compound	space group	method	remark	MgCd4O5–MgHg4O5 mixing energy (I-4 endmembers as reference) [meV/atom]
ordered Mg0.2Cd0.4Hg0.4O	No. 1	PBEsol+D3(BJ)	doubtful: it includes the strain energy of another functional's geometry	-2.961